Computed values

crystal, symmetry, system, theory, remark, surface energy [J/m2]
HfZr4C5, "I4/mmm, No. 139", "(110)-oriented surface, 4.7 Å thick film", HISS, doubtful: it includes the strain energy of another functional's geometry, 1.83
Mg3Y3Ir2Au, "P-62m, No. 189", "(10-10)-oriented surface, 6.4 Å thick film", r2SCAN+SOC, doubtful: it includes the strain energy of another functional's geometry, 1.33
AgTl2CrCl6, "C2/m, No. 12", "(010)-oriented surface, 6.9 Å thick film", PBEsol, -, 0.20
LiSn3BiTe5, R3m, "(11-20) surface, 6.6 Å film", PBEsol, -, 0.45
YCuIn, "P-62m, No. 189", "(10-10)-oriented surface, 6.4 Å thick film", PBEsol, -, 1.51
Cu2SiSSe2, "Cmc21, No. 36", "(100)-oriented surface, 5.7 Å thick film", MACE-MPA-0 (machine-learned potential), -, 0.15
Co2AgAl3, "P4/mmm, No. 123", "(110)-oriented surface, 10.0 Å thick film", SevenNet-l3i5 (machine-learned potential), -, 1.35
CsBr3, "R-3m, No. 166", "(11-20)-oriented surface, 16.0 Å thick film", r2SCAN+D3(BJ)-ATM+SOC, doubtful: it includes the strain energy of another functional's geometry, 0.14
Pt2CuZn, I4/mmm, "(100) surface, 4.0 Å film", PBEsol, -, 2.05
Rb2TaCl6, "Fm-3m, No. 225", "(111)-oriented surface, 5.7 Å thick film", PBEsol, -, 0.07
TiNi4Cu3, I4/mmm, "(100) surface, 9.1 Å film", PBEsol, -, 2.28
WMo, "Fd-3m, No. 227", "(111)-oriented surface, 3.6 Å thick film", LDA, doubtful: it includes the strain energy of another functional's geometry, 4.10
Zr4FeAg, "P4/mcc, No. 124", "(101)-oriented surface, 8.4 Å thick film", PET-OMat-S (machine-learned potential), -, 1.49
Na2ThAs2, "P-3m1, No. 164", "(10-11)-oriented surface, 10.3 Å thick film", HSE06, -, 1.37
Rh5Cu, "C2/m, No. 12", "(010)-oriented surface, 5.6 Å thick film", WC, doubtful: it includes the strain energy of another functional's geometry, 2.72
YAgAl4Ge2, "R-3m, No. 166", "(11-20)-oriented surface, 10.5 Å thick film", HISS, doubtful: it includes the strain energy of another functional's geometry, 1.10
Y3CuAl3Si2, "P-62m, No. 189", "(10-10)-oriented surface, 11.9 Å thick film", HSE06, doubtful: it includes the strain energy of another functional's geometry, 1.27
Np2Pt2In, "P4/mbm, No. 127", "(100)-oriented surface, 3.8 Å thick film", r2SCAN, doubtful: it includes the strain energy of another functional's geometry, 1.34
Ca3Al2Si2, Immm, "(100) surface, 10.2 Å film", LDA, doubtful: it includes the strain energy of another functional's geometry, 1.31
ScAuSi, "P-6m2, No. 187", "(11-20)-oriented surface, 4.2 Å thick film", HSE06, doubtful: it includes the strain energy of another functional's geometry, 1.56
Nb3W4Mo, P4mm, "(110) surface, 6.7 Å film", r2SCAN+D3(BJ)-ATM+SOC, doubtful: it includes the strain energy of another functional's geometry, 3.35
TaCo3, "I4/mmm, No. 139", "(100)-oriented surface, 3.6 Å thick film", EAM (force field), -, 2.26
FePdNi, "I4mm, No. 107", "(100)-oriented surface, 3.9 Å thick film", PBEsol, -, 2.35
wolframite-type GaTaO4, -, "(001)-oriented surface, 5.0 Å thick film", r2SCAN, -, 1.41